DFT results

According to PBEsol, As1 I6 Mg1 Na1 [No. 149] (remark: without LO-TO splitting) has a top optical phonon of 230 cm-1.